Computed values

At the PET-MAD-S 1.6 (machine-learned potential) level, monoclinic Ca2In4SiGe3 [Cm] shows a transverse speed of sound in a polycrystal of 2.352 km/s and an elastic Debye temperature of 265.9 K.

According to hybrid DFT (HSE06), orthorhombic ordered Sn0.125Si0.875 [Amm2] (under uniaxial strain of +2.25% in the [001] direction) has a computed smallest direct gap of 0.975 eV.

At the optB86b-vdW level, rhombohedral HfZrTiTe6 [R3] (remark: doubtful: it includes the strain energy of another functional's geometry) shows an energy of formation of -0.80 eV per atom.

At the evGW0@r2SCAN level, hexagonal BaSnTeO6 [P-6c2] shows a computed smallest direct gap of 5.685 eV.

According to hybrid DFT (HSE06), monoclinic Ti2CuAl3 [Pm] has an energy of formation of -0.26 eV per atom.

According to PBE0, monoclinic Na2YScSeS3 [Pm] has a computed smallest direct gap of 3.464 eV.

According to DFT (r2SCAN), rhombohedral PtNiGe2Si2 [R-3m] (under uniaxial strain of +2.4% in the [0001] direction) has a volume of 15.8 Å³ per atom.

According to DFT (r2SCAN), δ-Sb2Te (under uniaxial strain of +0.8% in the [1-100] direction) has a density of states within about 0.2 eV of the Fermi level of 0.070 states/eV per atom.

At the MACE-MPA-0 (machine-learned potential) level, tetragonal TiSiC2 [P-4m2] shows an elastic constant C44 of 79.63 GPa, a Poisson's ratio (Hill average) of 0.340, a longitudinal speed of sound in a polycrystal of 8.417 km/s, a transverse speed of sound in a polycrystal of 4.144 km/s and an elastic Debye temperature of 608.3 K.

According to MACE-MPA-0 (machine-learned potential), monoclinic Y5Pb2O12 [C2/m] has a lowest optical phonon at the zone centre (negative if imaginary) of 61.34 cm⁻¹.

At the SCAN level, trigonal KSbS2 [P-3m1] shows an energy of formation of -0.79 eV per atom.

According to BEEF-vdW, tetragonal Mg2CuGaS4 [I-42m] has an energy of formation of -1.07 eV per atom.